Simulation summary

Crystal & Functional & Remark & Energy of reaction with all species adsorbed separately [eV] \\
\hline
reaction Al(CH3CH(CH2)CH3)3I* → Al(CH3CH(CH2)CH3)2I* + CH3CH(CH2)CH3* on Al-terminated γ-TiAl(110) & rev-vdW-DF2 & this method puts whole depositions too far uphill & -0.29 \\